Computed values

When LiAgI2 in I41/amd is calculated with r2SCAN, the energy of formation is -0.81 eV per atom. When Na3Lu2Nb3O12 in Ia-3d is calculated with HSE06, the energy of formation is -2.83 eV per atom. We ran r2SCAN on Sr2TlBi5 in I4/mmm and found that its energy of formation is -0.48 eV per atom. When CaVP2Se6 in P-31c is calculated with r2SCAN+rVV10, the energy of formation is -0.79 eV per atom. When Pb2HgF6 in I4/mmm is calculated with r2SCAN+rVV10, the energy of formation is -2.27 eV per atom. When NaNbS2 in P63/mmc is calculated with rev-vdW-DF2, the energy of formation is -1.33 eV per atom. We ran r2SCAN on ScAlSi in Cmcm and found that its energy of formation is -0.47 eV per atom. We ran PBEsol on RbNaBe2F6 in P21 and found that its energy of formation is -3.10 eV per atom. We ran r2SCAN on SrSb2 in P21/m and found that its energy of formation is -0.81 eV per atom. We ran r2SCAN on Ba2Os2Ir2B in Imm2 and found that its energy of formation is 0.11 eV per atom. We ran r2SCAN+rVV10 on Cs3AuO2 in P42/mnm and found that its energy of formation is -1.17 eV per atom. When lithium platinate in C2/m is calculated with r2SCANh, the energy of formation is -1.50 eV per atom.